{"compound": "CoCu3Al5", "space_group": "I-4m2, tetragonal", "system": "(100) surface plane, slab thickness = 6.0 Å", "method": "hybrid DFT (HSE06)", "remark": "doubtful", "WF [eV]": 4.3}